First-principles data

compound; case; functional; shortest center-to-ligand Rh-C distance [Å]; longest Rh(center)–C(ligand) distance [Å]; Cp-Rh-vtms angle [degrees]
gaseous RhCp(vtms)⁺; doublet, cation of: (cyclopentadienyl)(vinyltrimethylsilane)rhodium; ωB97X-D3(BJ); 2.120; 2.235; 134